Calculated properties

Q: What does r2SCAN with HSE06 band edges give for a Nb-for-Hf substitution (Nb_Hf) in orthorhombic RbLiHfS3 in #63?
A: The transition level above valence band (+1/0) is 1.43 eV, the transition level below conduction band (+1/0) is 1.08 eV, the transition level above valence band (0/-1) is 1.86 eV, the transition level below conduction band (0/-1) is 0.65 eV, the transition level above valence band (-1/-2) is 2.46 eV and the transition level below conduction band (-1/-2) is 0.05 eV.

Q: What does DFT-HSE06 give for migration of the Si interstitial in cubic AlAs in #216 (zinc-blende, q = +2) (remark: At the highest saddle the closed shell isn't the lowest electronic state)?
A: The migration barrier (in all three dimensions) is 1.41 eV.

Task: estimate the DFT-r2SCAN result for the (110) surface of CaPt2O4 in P42/mmc (ending in half a plane of CaO2 over Pt and 2 O).
Answer: surface energy 0.84 J/m2

Task: estimate the r2SCAN+rVV10 result for triclinic C5H5CoN5O3(100) in #2 (terminated by half a plane of H, with half a plane of N, C, H, C, half a plane of C, H, C, N, O, C, half a plane of N, half a plane of H and N beneath).
Answer: tensile surface stress averaged over directions 0.2 N/m

Task: estimate the DFT-r2SCAN result for L21 Fe2VSi(100) (terminated by half a plane of Fe, with VSi beneath).
Answer: surface energy 3.07 J/m2

Task: estimate the r2SCAN with HSE06 band edges result for a Cl-for-O substitution (Cl_O) in rhombohedral TlCd(NO2)3 in #146 (9b position, fractional coordinates 0.0, 0.77, 0.29, equilibrated with the material's decomposition products).
Answer: formation energy with Fermi level at valence band top (charge +1) 0.99 eV, formation energy with Fermi level at valence band top (charge 0) 2.08 eV and formation energy with Fermi level at valence band top (charge -1) 4.22 eV

Q: What does DFT-r2SCAN give for hexagonal Cs2NaC6N9(21-30) in #176 (terminated by half a plane of N, with C, CN (out of CN2), N, NaN0.5 (out of NaN), N, C, CN (out of CN2), Cs, 1.5 N (out of 2 N) and C beneath, from the bulk band edges)?
A: The ionization energy is 6.57 eV.

Q: What does DFT-r2SCAN give for a Si–Ga defect pair (Si_Zn–Ga_Zn) in wurtzite ZnO in #186?
A: The lowest energy found relative to the nearest pair (charge +3, 4.56 Å apart) is -0.42 eV.

Task: estimate the DFT-HSE06 result for monoclinic C3H5LiO4(11-2) in #14 (terminated by H (out of Li2H5CO), with Li2H4CO (out of Li2H5CO) and HO3 beneath, from the bulk band edges).
Answer: ionization energy 7.58 eV

Q: What does DFT-r2SCAN give for the (02-21) surface of BaGe7P12 in R-3 (ending in P over Ge)?
A: The work function is 5.03 eV.

Task: estimate the DFT-r2SCAN result for the (010) surface of Cs2NaCo(CN)6 in P21/c (ending in N over N, C and C, from the bulk band edges).
Answer: ionization energy 7.87 eV

Q: What does DFT-r2SCAN give for tetragonal Mo2FeB2(100) in #127 (B-terminated, with Mo beneath)?
A: The work function is 4.55 eV.